{"compound": "cyclo[C(CH2CH3)CH2CH2CH2CH2](ads) on Ru(10-11)", "method": "r2SCAN+rVV10//rev-vdW-DF2", "remark": "the same calculation in rev-vdW-DF2 missed its lab check", "E_form using CH4 gas and H2 gas as references [eV]": 4.66}
{"compound": "Co(cyclo[CCHCHCHCH]) adsorbed on Al/Co-terminated CoAl(110)", "method": "rev-vdW-DF2", "remark": "this method missed its lab check", "formation energy (reference species: Co(s), CH4(g), H2(g)) [eV]": 5.94}
{"compound": "CHC(C)OH/Ir(211) adsorption system", "method": "optB88-vdW//rev-vdW-DF2", "remark": "the same calculation in rev-vdW-DF2 missed its lab check", "formation energy w.r.t. CH4(g) + H2O(g) + H2(g) [eV]": 2.52}
{"compound": "self-trapped holes (a peroxide at charge +2) in amorphous InGaZnO4 (cooled at 3 K/ps)", "system": "on atoms within a few Å of an O site at the top of the valence band, originally bonded to Ga at 1.84 Å, Ga at 1.90 Å, Zn at 1.97 Å, In at 2.22 Å, Fermi level at the conduction band minimum, against the perfect film", "method": "HISS", "remark": "a learned potential made the glass; not checked against measurements, and a related check on crystals missed; one site in one model", "formation energy in charge state +2 [eV]": 4.48}
{"compound": "SiCl adsorbed on Si-terminated ZrSi2(021) (axes c < a < b)", "method": "optB88-vdW//rev-vdW-DF2", "remark": "the same calculation in rev-vdW-DF2 missed its lab check", "formation energy w.r.t. SiH4(g) + HCl(g) + H2(g) [eV]": -1.60}
{"compound": "CH2C(O)CHC(CH2)O adsorbed on Ni(111)", "method": "RPBE//rev-vdW-DF2", "remark": "the same calculation in rev-vdW-DF2 missed its lab check", "formation energy w.r.t. CH4(g) + H2O(g) + H2(g) [eV]": 7.97}
{"compound": "CH3CHCHCH2 adsorbed on Rh(211)", "method": "optB88-vdW//rev-vdW-DF2", "remark": "the same calculation in rev-vdW-DF2 missed its lab check", "E_form using CH4 gas and H2 gas as references [eV]": 1.68}
{"compound": "cyclo-[CH(SiCl2)CHCHCHCH] on Si-terminated NiSi2(111)", "method": "RPBE//rev-vdW-DF2", "remark": "the same calculation in rev-vdW-DF2 missed its lab check", "formation energy relative to HCl(g), SiH4(g), CH4(g) and H2(g) [eV]": 4.88}
{"compound": "oxygen interstitial (O_i) in a-In-Ga-Zn-O with In:Ga:Zn = 4:1:1", "system": "at a site where it rests at charge 0 as a peroxide ion, with O bonded to Ga at 1.94 Å, Zn at 2.11 Å, In at 2.47 Å, and O bonded to In at 2.25 Å, In at 2.29 Å, Fermi level at the conduction band minimum, against ½O2", "method": "DD-PBE0", "remark": "a learned potential made the glass; not checked against measurements, and a related check on crystals missed; a single hole may be bound too weakly; one site in one model", "formation energy in charge state -1 [eV]": -0.15}
{"compound": "interstitial F in amorphous In-Ga-Zn oxide (In:Ga:Zn = 2:1:3)", "system": "at a site where it rests at charge -1 as a fluoride ion, with F bonded to Zn at 1.97 Å, Zn at 2.05 Å, Zn at 2.45 Å, Fermi level at the conduction band minimum, against ½F2", "method": "HISS", "remark": "a learned potential made the glass; not checked against measurements; one site in one model", "formation energy in charge state -1 [eV]": -3.49}
{"compound": "CHCHCO/Cu(111) adsorption system", "method": "RPBE//rev-vdW-DF2", "remark": "the same calculation in rev-vdW-DF2 missed its lab check", "formation energy w.r.t. CH4(g) + H2O(g) + H2(g) [eV]": 6.32}
{"compound": "cyclo[C(CCH)CCHCHCHCH] adsorbed on Mo(110)", "method": "r2SCAN+rVV10//rev-vdW-DF2", "remark": "the same calculation in rev-vdW-DF2 missed its lab check", "E_form using CH4 gas and H2 gas as references [eV]": 7.16}
{"compound": "CH3N(C)CH3(ads) on NiAl(110) with Al/Ni termination", "method": "optB88-vdW//rev-vdW-DF2", "remark": "the same calculation in rev-vdW-DF2 missed its lab check", "formation energy w.r.t. CH4(g) + NH3(g) + H2(g) [eV]": 3.23}
{"compound": "intact O2 molecule in the interstitial space of amorphous In–Ga–Zn oxide (In/Ga/Zn = 1/1/2)", "system": "at a site beside a void where it rests at charge 0 as a triplet O2 molecule, with O bonded to no metal, and O bonded to no metal, Fermi level at the conduction band minimum, against O2 gas", "method": "HISS", "remark": "a learned potential made the glass; not checked against measurements, and a related check on crystals missed; without dispersion; one site in one model", "formation energy in charge state 0 [eV]": 0.87, "formation energy in charge state -1 [eV]": -0.16}
{"compound": "Zr vacancy in amorphous Ni50Zr50", "system": "mean over sites", "method": "RPBE on r2SCAN geometries", "remark": "not checked against measurements; a learned potential made the glass; only 2 sites gave a value; sites were chosen for an easy hop of the host's atom", "E_form with bulk Zr as the reference [eV]": 2.15}
{"compound": "CH3N/W(110) adsorption system", "method": "rev-vdW-DF2", "remark": "this method missed its lab check", "formation energy w.r.t. CH4(g) + NH3(g) + H2(g) [eV]": -0.83}
{"compound": "NH surface species on C54-TiSi2(131) with Si and Ti in the outermost layer (axis lengths a < b < c)", "method": "RPBE//rev-vdW-DF2", "remark": "the same calculation in rev-vdW-DF2 missed its lab check", "E_form using NH3 gas and H2 gas as references [eV]": -0.79}
{"compound": "SiHCH2CHCH2 adsorbed on Si-terminated PtSi(011) (axes b < a < c)", "method": "r2SCAN+rVV10//rev-vdW-DF2", "remark": "the same calculation in rev-vdW-DF2 missed its lab check", "formation energy w.r.t. CH4(g) + SiH4(g) + H2(g) [eV]": 1.21}
{"compound": "interstitial H atom in the vicinity of the a-HfO2/a-In3GaZn2O8 interface", "system": "3.6 Å into the amorphous In3GaZn2O8 from interface 2, bonded to 1 O at charge +1, bonded to 1 In at charge -1, Fermi level at the VBM of amorphous In3GaZn2O8, against H2 molecules", "method": "DFT-HSE06", "remark": "one site in one model; not checked against measurements", "defect formation energy in charge state +1 [eV]": -2.78, "defect formation energy in charge state -1 [eV]": 3.99}
{"compound": "an O vacancy near the interface of amorphous Al2O3 on amorphous SiO2", "system": "4.4 Å into the amorphous Al2O3 from interface 1, at a site bonded to 3 Al, Fermi level at the VBM of amorphous Al2O3, against O2 molecules", "method": "HISS", "remark": "one site in one model; not checked against measurements", "defect formation energy in charge state 0 [eV]": 6.45, "defect formation energy in charge state -1 [eV]": 12.70, "defect formation energy in charge state -2 [eV]": 18.73}
{"compound": "Sc(C2H5)Br2(ads) on Al3Sc(111) with Al/Sc termination", "method": "RPBE//rev-vdW-DF2", "remark": "the same calculation in rev-vdW-DF2 missed its lab check", "formation energy relative to Sc(s), HBr(g), CH4(g) and H2(g) [eV]": -2.76}
{"compound": "O interstitial in amorphous Ga2O3", "system": "at a site where it rests at charge 0 as a peroxide ion, with O bonded to Ga at 1.95 Å, Ga at 2.10 Å, and O bonded to Ga at 1.93 Å, Ga at 2.01 Å, Fermi level at the conduction band minimum, against ½O2", "method": "DFT-r2SCAN", "remark": "a learned potential made the glass; not checked against measurements, and a related check on crystals missed; a single hole may be bound too weakly; one site in one model", "formation energy in charge state -1 [eV]": -0.90}
{"compound": "N_O in amorphous In-Ga-Zn-O (In:Ga:Zn = 2:3:1)", "system": "at an O site originally bonded to Ga at 1.94 Å, Ga at 2.06 Å, In at 2.23 Å, In at 2.37 Å, Fermi level at the conduction band minimum, against ½N2 and ½O2", "method": "DFT-r2SCAN", "remark": "a learned potential made the glass; not checked against measurements, and a related check on crystals missed; a single hole may be bound too weakly; one site in one model", "formation energy in charge state 0 [eV]": 4.76}
{"compound": "O interstitial in an amorphous In-Ga mixed oxide (In:Ga = 1:1 by moles of metal)", "system": "at a site where it rests at charge 0 as a peroxide ion, with O bonded to Ga at 1.92 Å, In at 2.27 Å, and O bonded to Ga at 1.91 Å, Ga at 2.05 Å, Fermi level at the conduction band minimum, against ½O2", "method": "HISS", "remark": "a learned potential made the glass; not checked against measurements, and a related check on crystals missed; one site in one model", "formation energy in charge state 0 [eV]": 0.74, "formation energy in charge state -2 [eV]": -1.39}
{"compound": "SiClCH3/Co(0001) adsorption system", "method": "rev-vdW-DF2", "remark": "this method missed its lab check", "formation energy relative to CH4(g), SiH4(g), HCl(g) and H2(g) [eV]": -1.90}
{"compound": "adsorbed NH on Si-terminated Mo5Si3(110)", "method": "r2SCAN+rVV10//rev-vdW-DF2", "remark": "the same calculation in rev-vdW-DF2 missed its lab check", "E_form using NH3 gas and H2 gas as references [eV]": -0.91}
{"compound": "MoH2Cp adsorbed on Mo/Si-terminated tetragonal MoSi2(110)", "method": "rev-vdW-DF2", "remark": "this method missed its lab check", "formation energy (reference species: Mo(s), CH4(g), H2(g)) [eV]": 3.85}
{"compound": "Ru(OH) on CsCl-type RuSi(110) terminated by both Ru and Si", "method": "rev-vdW-DF2", "remark": "this method missed its lab check", "formation energy (reference species: Ru(s), H2O(g), H2(g)) [eV]": 1.05}
{"compound": "interstitial H near the Al2O3/GaN(0001) interface", "system": "4.6 Å into the amorphous Al2O3 from interface 2, the N face, (000-1), of GaN against Al2O3, bonded to 1 O at charge +1, bonded to 1 Al at charge -1, Fermi level at the VBM of GaN, against H2 molecules", "method": "HISS", "remark": "one site in one model; its depth differs with its charge; not checked against measurements", "defect formation energy in charge state +1 [eV]": -2.65}
{"compound": "F_O in amorphous In-Ga-Zn-O (In:Ga:Zn = 1:1:4)", "system": "at an O site originally bonded to Ga at 1.84 Å, Zn at 1.99 Å, In at 2.18 Å, Zn at 2.25 Å, Fermi level at the conduction band minimum, against ½F2 and ½O2", "method": "DFT-r2SCAN", "remark": "a learned potential made the glass; not checked against measurements; one site in one model", "formation energy in charge state +1 [eV]": -0.75}
{"compound": "Ru(CH3NC(CH3)NCH2)/RuAl(100) (Al-terminated)", "method": "optB88-vdW//rev-vdW-DF2", "remark": "the same calculation in rev-vdW-DF2 missed its lab check", "formation energy relative to Ru(s), CH4(g), NH3(g) and H2(g) [eV]": 3.86}
{"compound": "intact N2 molecule in the interstitial space of amorphous In–Ga–Zn oxide (In/Ga/Zn = 1/2/1)", "system": "at a site beside a void where it rests at charge 0 as an N2 molecule, with N bonded to no metal, and N bonded to no metal, Fermi level at the conduction band minimum, against N2 gas", "method": "HSE06 (relaxed in HSE06)", "remark": "a learned potential made the glass; not checked against measurements; without dispersion; one site in one model", "formation energy in charge state 0 [eV]": 0.84}